Computed values

According to rigid-ion Morse (force field), monoclinic ordered Zr0.25Ti0.75O2 [#10] has a V/N of 11.0 A^3/atom.
According to MACE-MPA-0 (machine-learned potential), monoclinic Pd5CoSi2Ge [#6] has a Hill shear modulus of 53.91 GPa, a Young's modulus (Voigt–Reuss–Hill average) of 146.0 GPa, a νH of 0.354, a longitudinal sound velocity vl (polycrystalline) of 5.049 km/s, a transverse wave speed cT in a polycrystalline solid of 2.400 km/s and an elastic Debye temperature θD of 332.0 K.
At the rSCAN level, tetragonal ordered Sc0.5Al0.5N [#123] shows a calculated band gap of 1.05 eV.
According to PBE, tetragonal ordered Na0.5Li0.5ScTe2 [#123] has a lattice parameter a of 6.030 Å, a length of lattice vector c of 5.851 Å, a D_calc of 4.919 g/cm^3 and a mean nearest-neighbour (NN) spacing of 2.926 Å.
At the BLYP level, rhombohedral HfSnO4 [#166] shows a calculated minimum direct energy gap of 2.909 eV.
At the PBEsol level, TlBiCr2O6 [Pmm2] (on the lattice of TlBiMo2O6) shows a calculated band gap of 0.00 eV.
At the r2SCAN level, tetragonal Sr2HfRuO6 [#127] (remark: doubtful: it includes the strain energy of another functional's geometry) shows an E − E(I4/m ordering) of 8.693 meV atom⁻¹.
According to LDA, TiSi [Cmmm] has a V/N of 13.8 A^3/atom.
At the PBEsol level, orthorhombic AgCu2Sn [#38] (-0.75% biaxial strain in the (100) plane) (remark: doubtful) shows a lattice strain perpendicular to the (100) planes of 0.804 %.
According to MACE-MPA-0 (machine-learned potential), rhombohedral ordered In0.5Ga0.5AlO3 [#146] has a Hill shear modulus of 94.86 GPa, a Young's modulus (Voigt–Reuss–Hill average) of 244.9 GPa, an elastic constant C11 of 357.0 GPa, an elastic constant C12 of 149.6 GPa, an elastic constant C13 of 108.6 GPa and an elastic constant C33 of 319.2 GPa.
At the PBE+D3(BJ) level, hexagonal W3ReSe8 [#187] shows a lattice parameter a of 3.275 Å, a length of lattice vector c of 25.47 Å, a D_calc of 9.613 g/cm^3, a mean nearest-neighbour (NN) spacing of 2.531 Å, a min. Se–1NN distance of 2.522 Å and a first-shell Se bond distance (max.) of 2.535 Å.
According to PBEsol, monoclinic V3Mn3Sn2 [#6] (-1% uniaxial strain along [010]) has a magnetization M of 0.46 μ_B/atom.
At the rev-vdW-DF2 level, WRuO4 [Cmmm] shows a near-Fermi-level density of states (DOS, window half-width ≈ 0.2 eV) of 0.460 states/eV per atom.
At the PBE level, a free-standing 2D crystal of LaYTe6 shows an E_vac − EF of 4.86 eV.
At the PBEsol level, orthorhombic TaWSi4 [#65] (-0.75% uniaxial strain along [001]) shows a frequency of the lowest Γ-point optical mode (negative values denote imaginary frequencies) of 142.2 1/cm.
According to PBE, trigonal Ir2NiGe2Si [#156] has a near-Fermi-level density of states (DOS, window half-width ≈ 0.2 eV) of 0.548 states/eV per atom.
According to PBE, monoclinic HfMo3N4 [#10] has a near-Fermi-level density of states (DOS, window half-width ≈ 0.2 eV) of 0.452 states/eV per atom.
According to revTPSS, TaSnS2 [P63/mmc] (+2% biaxial strain in the (0001) plane) has a near-Fermi-level density of states (DOS, window half-width ≈ 0.2 eV) of 0.304 states/eV per atom.
At the r2SCAN level, tetragonal MnCoPd3Cu3 [#115] shows a magnetization M of 0.87 μ_B/atom.
According to PET-OMat-S (machine-learned potential), cubic ordered InSb0.5As0.5 [#216] has an E − E(P-4m2 ordering) of 3.696 meV atom⁻¹.
According to PBEsol, rhombohedral ordered Ga0.5Al0.5N [#166] (at 12 GPa) has a V/N of 8.5 A^3/atom.
At the PBEsol+SOC level, CsCl-type RhIn shows a near-Fermi-level density of states (DOS, window half-width ≈ 0.2 eV) of 0.583 states/eV per atom.
According to PBEsol, tetragonal LaFe2Ge2 [#139] has a near-Fermi-level density of states (DOS, window half-width ≈ 0.2 eV) of 0.832 states/eV per atom.
At the rVV10 level, a free-standing 2D crystal of tungsten(IV) sulfide (+1.5% biaxial strain in its plane) shows a strain energy per atom of 6.752 meV atom⁻¹ and a mean in-plane 2D stress (positive = tensile) of 2.403 N/m.